CrMnFe₂ (P4mm); r2SCAN; ΔEf 0.08 eV/atom